{"compound": "AlAs", "space_group": "#216", "system": "uniaxial tension along [100] superimposed on a constant hydrostatic pressure of 8 GPa, other stress components relaxed, stress and strain relative to the hydrostatic state", "method": "DFT (r2SCAN)", "remark": "past the first instability in r2SCAN", "lateral strain ε_lat normal to the plane containing the load axis and [010] at 22.5% longitudinal tensile strain [%]": -6.0, "lateral strain ε_lat normal to the plane containing the load axis and [010] at 25% longitudinal tensile strain [%]": -6.4, "lateral strain ε_lat normal to the plane containing the load axis and [010] at 27.5% longitudinal tensile strain [%]": -6.8, "lateral strain ε_lat normal to the plane containing the load axis and [010] at 30% longitudinal tensile strain [%]": -7.5, "lateral strain ε_lat normal to the plane containing the load axis and [010] at 32.5% longitudinal tensile strain [%]": -8.5, "lateral strain ε_lat normal to the plane containing the load axis and [010] at 35% longitudinal tensile strain [%]": -10.3}
{"compound": "Ru", "space_group": "P63/mmc", "system": "ordered alloy with S on 1 of 16 Ru sites, neutral Ru15S cell of symmetry Pm, in tension along [0001], other stresses relaxed", "method": "DFT (r2SCAN)", "remark": "the cell distorts with no load, and only one orientation of that was followed", "transverse strain along [2-1-10] at 1% tensile strain [%]": -0.2, "transverse strain along [2-1-10] at 2.5% tensile strain [%]": -0.5, "transverse strain along [2-1-10] at 5% tensile strain [%]": -0.9, "transverse strain along [2-1-10] at 7.5% tensile strain [%]": -1.2, "transverse strain along [2-1-10] at 8.8% tensile strain [%]": -1.5, "transverse strain along [2-1-10] at 9.4% tensile strain [%]": -1.7}